Calculated properties

clean GaN(11-20), reaction N2H4(g) → N2H3* + H* (dissociative adsorption; N2H3 goes to the Ga atom and H to the N atom) at two bonded surface atoms (bare Ga and bare N), 1.14 nm² cell; transition-state theory on rev-vdW-DF2//r2SCAN+rVV10 (remark: r2SCAN+rVV10 missed its lab check on barriers); log10 of the rate of crossing the barrier in s⁻¹ (from the gas at 1 Torr, per free site, 700 °C) 3.8; log10 of the rate of crossing the barrier in s⁻¹ (from the gas at 1 Torr, per free site, 900 °C) 3.6; log10 of the rate of crossing the barrier in s⁻¹ (from the gas at 1 Torr, per free site, 1100 °C) 3.4; log10 of the rate constant of crossing the barrier in s⁻¹ (from the adsorbed state, 700 °C) 6.3; log10 of the rate constant of crossing the barrier in s⁻¹ (from the adsorbed state, 900 °C) 7.7; log10 of the rate constant of crossing the barrier in s⁻¹ (from the adsorbed state, 1100 °C) 8.7